Calculated properties

Calculations on YScSe2O6F2 (Pm) with SevenNet-0 (machine-learned potential) (remark: doubtful: the cell is unstable against strain in DFT) yield a bulk modulus B0 of 63 GPa. With PBEsol, we obtain for CrMoSi3C5 (R3m) a lowest q = 0 optical phonon frequency ν_opt (minus sign if imaginary) of 87.54 cm⁻¹. With PBEsol, we obtain for BeHg2Se2Te (Imm2) a modulus of rigidity (Hill average) of 20.82 GPa, a Young's modulus E in the Hill approximation of 55.35 GPa, a Poisson's ratio from the Hill-averaged bulk and shear moduli of 0.329, a longitudinal acoustic velocity (polycrystalline average) of 3.322 km/s, a S-wave velocity of the polycrystalline material of 1.676 km/s and a Debye temperature from elastic constants of 188.9 K. Calculations on MgPt6Zn (Fm-3m) with PET-OMAD-S (machine-learned potential) yield a longitudinal acoustic velocity (polycrystalline average) of 4.167 km/s, a S-wave velocity of the polycrystalline material of 2.085 km/s and a Debye temperature from elastic constants of 283.9 K. With r2SCAN, we obtain for GeP (I4mm) (constrained to the SnP lattice) a nearest-neighbor distance averaged over all atoms of 2.466 Å and an average distance from the Ge site to its 5 nearest neighbors of 2.711 Å. With LDA, we obtain for Cs2K2OAt2 (I4/mmm) (remark: doubtful: it includes the strain energy of another functional's geometry) a heat of formation of -1.44 eV atom⁻¹. Calculations on Z-phase TaCrN (P4/nmm) with r2SCAN+rVV10 (remark: doubtful) yield a density of electronic states g(E) within roughly 0.4 eV on either side of the Fermi level of 0.306 states/eV per atom. With HSE06, we obtain for Si5C4Ge (I-4) a theoretical direct band gap of 1.761 eV. With optPBE-vdW, we obtain for SrCd2TeO6 (R-3) a heat of formation of -1.67 eV atom⁻¹. With HSE06, we obtain for LiNbO2 (P63/mmc) (remark: without LO-TO splitting) a maximum zone-center phonon frequency (no LO-TO splitting) of 734 cm⁻¹. With MACE-MPA-0 (machine-learned potential), we obtain for HfZrPt2Ga4 (Amm2) (P = 8 GPa) a V/N of 16.2 Å^3/atom. Calculations on Au2ZnCl4 (I-42m) with PBEsol yield a V/N of 26.2 Å^3/atom. With M08-HX, we obtain for Sc2S2Te (Immm) (under biaxial strain of +1.5% in the (100) plane) a theoretical direct band gap of 4.646 eV. Calculations on CaSb2S3O (Cm) with HSE06 yield a theoretical direct band gap of 2.260 eV and a hole effective mass (harmonic mean over directions) of 1.260 m0. With LDA, we obtain for L10 CrPt a magnetic moment of 0.00 μ_B/atom. Calculations on ZrRhPdAl (I-4m2) with r2SCAN+SOC yield a density of electronic states g(E) within roughly 0.2 eV on either side of the Fermi level of 0.338 states/eV per atom and an average vF of 2.857 10⁵ m/s.